HSE06 ΔSCF on r2SCAN+rVV10 geometries predicts that a Nb atom (bonded to 5 F) of gaseous niobium pentafluoride (NbF5) (isolated gas-phase molecule) (remark: its lab check passed, but lacked some of these elements; its calibration, in a metal, may not carry over; less sure for a transition metal in a compound) has a Nb 3d5/2 binding energy (referenced to the vacuum level, calibrated to one measured line) of 217.36 eV.
RPBE ΔSCF on r2SCAN+rVV10 geometries predicts that a Nb atom (bonded to 5 Cl, and to 3 Ru of the surface) of intact adsorbed NbCl5 on Ru(0001) (clean surface) (coverage = 0.99/nm2) (remark: its lab check passed, but had no case like this; its calibration, in a metal, may not carry over; less sure for a transition metal in a compound) has a Nb 3d5/2 binding energy (referenced to the Fermi level, calibrated to one measured line) of 204.14 eV.